At the r2SCAN+U level, Sn7GeW8O33 (P1) shows a mean atomic volume of 13.3 A^3/atom.